Simulation summary

silver mercury oxide (Ag5Hg2O6) [C2/m] | DFT (r2SCAN) | highest magnetic moment on any atom 0.17 Bohr magnetons | μ_0M_s 0.07 T | magnitude of the spin polarization at the Fermi level 16 % | energy gain of the FM state over the most stable alternative spin configuration 0.0 meV per magnetic atom
intermetallic Ni5CuGa2Al2 [R-3m], non-spin-polarized | DFT (r2SCAN) | bulk elastic modulus 181 GPa
Zr5SnBi2 [C2/m] | DFT (PBE) | net magnetization 0.00 μB per atom
BaB3C3 [Pm-3n] | DFT (PBE) | E_f 0.27 eV/atom
copper magnesium sulfide (Cu2MgS2) [P-3m1] | DFT (PBE) | net magnetization 0.00 μB per atom
CuS4 [P2] | DFT (PBE) | cell volume per atom 32.0 Å³/atom
lithium gold fluoride (LiAuF2) [R-3m] | DFT (r2SCAN) | net magnetization 0.00 μB per atom
lithium yttrium copper germanide (Li2Y3CuGe3) [R3m] | DFT (r2SCAN) | cell volume per atom 19.6 Å³/atom
lutetium manganese oxide (LuMn2O5) [Pbam] | PBEsol+DMFT at 600 K, paramagnetic | largest unscreened (instantaneous) local moment along one axis within DMFT 3.96 Bohr magnetons | largest PM-state long-lived site magnetic moment along one axis calculated with DMFT 3.9 Bohr magnetons | paramagnetic DFT+DMFT gap 1.9 eV
Bi5Cu4S10 [C2/m] | DFT (PBE) | net magnetization 0.00 μB per atom
TlF [Cmcm] | DFT (PBE) | theoretical E_g 2.60 eV
Fe2Si (diiron silicide) [P-3m1] | DFT (r2SCAN) | E_f -0.21 eV/atom [measured: Fe2Si (phase not stated): formation enthalpy -77.9 kJ/mol]